{"compound": "4H-carborundum", "space_group": "#186", "system": "H in an interstitial position complexed with vanadium on the Si site, 4H polytype, charge 0, spin 1, on the quasi-cubic site of Si, about Cs symmetry, nucleus: V with 1 H at 1.74 Å and 5 C at 1.97 to 2.54 Å, part of the defect and with the most spin", "method": "PBEsol on HSE06 geometries", "remark": "not checked against measurements", "⁵¹V nuclear quadrupole coupling constant (NQCC) [MHz]": -6.40}